{"compound": "sapphire (aluminum(III) oxide)", "system": "substitutional Ag on the Al site (Ag_Al), charge state -2", "method": "DFT-r2SCAN", "remark": "such values missed their lab check, which had only other elements", "initial-state chemical shift of the Al 2p binding energy with respect to the defect-free host, averaged over 3 atoms located 2.9 Å from the center of the defect [eV]": -0.92, "Al 2p binding energy shift from the defect-free crystal in the initial-state approximation, for one atom 3.0 Å from the defect centre (lower value of 2 site types at this distance) [eV]": -1.20, "initial-state ΔEB(Al 2p) w.r.t. perfect crystal (avg. of 2 atoms at r = 3.0 Å from defect center, higher-valued of 2 site types at this r) [eV]": -0.81}
{"compound": "w-aluminium nitride", "system": "substitutional Hf on the Al site (Hf_Al), charge state +1", "method": "DFT-r2SCAN", "remark": "such values missed their lab check, which had only other elements", "initial-state chemical shift of the Al 2p binding energy with respect to the defect-free host, averaged over 3 atoms located 3.1 Å from the center of the defect [eV]": 0.58, "initial-state Al 2p core-level binding energy shift relative to the pristine crystal, averaged over 6 atoms at 3.2 Å from the defect center (lower value of 2 inequivalent site types at that distance) [eV]": 0.52, "initial-state chemical shift of the aluminum 2p binding energy, referenced to the perfect lattice, for the atom with the higher value of 2 distinct kinds lying 3.2 Å from the centre of the defect [eV]": 0.57, "initial-state Al 2p core-level binding energy shift relative to the pristine crystal for an atom 4.9 Å from the defect center [eV]": 0.60}